Computed values

crystal, system, theory, remark, result
free-standing slab model of the anatase (I41/amd) TiO2 (101) surface containing 4 cation layers, "2 by 1 cell, top and bottom faces each with 2 × (O removed, NH put in its place) per 39 Å² cell", LDA on r²SCAN+rVV10 geometries, not checked against measurements; sensitive to the arrangement of H, vacuum-level difference ΔE_vac between the two sides (absolute value) 0.01 eV
isolated ZnO(10-10) slab of 6 cation planes built from the P6_3mc wurtzite phase, "2×1 in-plane cell, uptake of 1 NH3 per face per 34 Å²", r²SCAN on r²SCAN+rVV10 geometries, not checked against measurements; sensitive to the arrangement of H, vacuum-level difference ΔE_vac between the two sides (absolute value) 0.03 eV
isolated slab with 8 metal-atom layers built from bulk ferroelectric Pca21 HfO2 in the (110) orientation, "bulk P along [001], NH-substituted surfaces (1 O replaced per 36 Å² on each)", r²SCAN+rVV10, not checked against measurements; sensitive to the arrangement of H, "vacuum-level difference ΔE_vac between the two sides (absolute value) 0.01 eV; ΔIP vs. bare film (bulk VBM reference, mean of both surfaces) -0.09 eV"
6-cation-layer free-standing (001) slab of C2/m θ-Al2O3, "indexed on a 11.8 × 2.9 × 5.6 Å cell, 2×1 cell, with 2 × (O replaced by NH) on each face per 34 Å² cell", r²SCAN on r²SCAN+rVV10 geometries, not checked against measurements; sensitive to the arrangement of H, vacuum-level difference ΔE_vac between the two sides (absolute value) 0.00 eV
isolated slab with 6 metal-atom layers built from bulk ferroelectric Pca21 Hf0.5Zr0.5O2 in the (010) orientation, "c as the polar axis, Hf and Zr alternating plane by plane, each face of the 27 Å² slab cell carrying 1 × (NH instead of O)", r²SCAN+rVV10, not checked against measurements; sensitive to the arrangement of H, "vacuum-level difference ΔE_vac between the two sides (absolute value) 0.04 eV; ΔIP vs. bare film (bulk VBM reference, mean of both surfaces) -0.84 eV"
free-standing rock-salt (Fm-3m) MgO(210) slab with 16 cation layers, "2×1 in-plane cell, uptake of 2 H2O per face per 39 Å²", r²SCAN on r²SCAN+rVV10 geometries, not checked against measurements; sensitive to the arrangement of H, vacuum-level difference ΔE_vac between the two sides (absolute value) 0.01 eV
isolated AlN(11-20) slab of 10 cation planes built from the P6_3mc wurtzite phase, surface loading of 3 H2O for every 27 Å² of each face, PBEsol on r²SCAN+rVV10 geometries, not checked against measurements; sensitive to the arrangement of H, vacuum-level difference ΔE_vac between the two sides (absolute value) 0.00 eV
"free-standing GeO2(101) thin film (rutile, P42/mnm, 6 cation layers)", "2×1 in-plane cell, uptake of 5 H2O per face per 46 Å²", r²SCAN+rVV10, not checked against measurements; some molecules are loosely bound and turn easily; sensitive to the arrangement of H, "vacuum-level difference ΔE_vac between the two sides (absolute value) 0.00 eV; ΔIP vs. bare film (bulk VBM reference, mean of both surfaces) -0.80 eV"
a free-standing (100) film of 6 cation layers cut from β (C2/m) Ga2O3, "indexed on a 12.2 × 3.0 × 5.8 Å cell, 2×1 cell, with 4 HF taken up on each face per 35 Å² cell", r²SCAN on r²SCAN+rVV10 geometries, not checked against measurements; some molecules are loosely bound and turn easily; sensitive to the arrangement of H, vacuum-level difference ΔE_vac between the two sides (absolute value) 0.00 eV
a free-standing (01-11) film of 6 cation layers cut from hexagonal (P-3m1) La2O3, "indexed on a 3.9 × 3.9 × 6.1 Å cell, 2×1 cell, with 3 × (O replaced by NH) on each face per 55 Å² cell", r²SCAN+rVV10, not checked against measurements; sensitive to the arrangement of H, "vacuum-level difference ΔE_vac between the two sides (absolute value) 0.00 eV; ΔIP vs. bare film (bulk VBM reference, mean of both surfaces) -0.07 eV"
"slab model of the tetragonal ZrO2 (112) surface (P42/nmc, free-standing, 8 cation layers)", "hkl in the 3.6 × 3.6 × 5.2 Å cell setting, 1 HCl/37 Å² adsorbed on each face", LDA on r²SCAN+rVV10 geometries, not checked against measurements; it may have no barrier to the lower form; sensitive to the arrangement of H; only metastable, vacuum-level difference ΔE_vac between the two sides (absolute value) 0.23 eV